First-principles data

r2SCAN+U predicts that Ni3OF5 in P21, No. 4 has a volume of 11 Å³/atom.